First-principles data

Formula  Symmetry  System  Functional  Remark  Electron band mass [m_0]  lab value
C6H9N3S2  P21  -  LDA  -  1.81  -
SiTe2  P21/c  -  TPSS  -  0.81  -
Cr2CuIO6  R3  -  r²SCAN  -  1.16  -
AlLiC4N4  P-43m  -  PBEsol  -  2.15  -
ZnAg2GeSSe3  Cm  -  LMBJ  -  0.20  -
Se2S  P1  -  r2SCAN+rVV10  -  0.38  -
C51H33Cl3O4S4  P1  under 2 GPa pressure  rVV10  -  4.59  -
C3H3N7O3  P-1  +1.6% (100) biaxial strain, out-of-plane dimension fixed  rVV10  doubtful  8.72  -
CsTlSe  P4/nmm  -  rMS-RPBEl  doubtful  0.46  -
CdNaI3  R-3  -1% isotropic strain within the (0001) plane  PBEsol+D3(BJ)  -  0.26  -
InLuH4F2  I4/mmm  -  r²SCAN  -  0.34  -
C10H12O8  P-1  under 4 GPa pressure  LDA  doubtful  3.84  -
RbAsBr4  C2  -  r²SCAN  -  0.81  -
ZrHfPb2O6  Fm-3m  -  PBEsol  -  0.26  -
Kr  P63/mmc  -  rev-vdW-DF2  -  0.46  Kr (solid, Fm-3m): electron mass 0.5 m_e (from Wannier series of methyl iodide impurity, impurity absorption spectra)
RbAs4N3O6  P6/mmm  -  r2SCAN+D3(BJ)  -  0.42  -
SnK2As2  Ibam  -1.6% axial strain in the [010] direction  r²SCAN  doubtful  0.19  -
AlB4N5  I-4m2  -1.5% isotropic strain within the (100) plane  LDA  -  0.51  -
WSc6O12  R-3  -2.4% isotropic strain within the (0001) plane  PBEsol  doubtful  3.02  -
tetragonal PbCsBr3  -  -  r²SCAN  -  0.25  -
Al3InP2SbAs  Cm  -  r²SCAN  -  0.17  -
chalcopyrite GaAgSe2  -  -  GLLB-SC  -  0.09  -
FeCuBr2I2  P1  +1% isotropic strain within the (001) plane  r2SCAN+rVV10  -  4.57  -
GaAgMg2Te3Se  Cm  -  PBEsol  -  0.12  -